Calculated properties

transition-state theory on r2SCAN+rVV10 (no better than guessing on published processes) predicts that the initial uptake of bis(cyclopentadienyl)ruthenium after the inhibitor butylphosphonic acid (100 Pa; a layer with a one-molecule gap in each cell wherever it stays, which leaves SiOCH with none) on bare Cu(111) versus methylated amorphous SiO2 (a model of SiOCH), with 2.8 Si-CH3 and 1.4 OH per nm² (precursor at 10 Pa) (remark: this method missed its lab check on sticking probabilities; first steps on ideal surfaces, not a film's selectivity; one patch of a glass that a learned potential made; the slab may have a lower form; this approach missed its lab check on selectivity; uptake on Cu(111) is rough; uptake on SiOCH may be too low) has a log10 of the uptake rate on Cu(111) over that on SiOCH (250 °C) of -12.6 and a log10 of the uptake rate on Cu(111) over that on SiOCH (350 °C) of -11.2.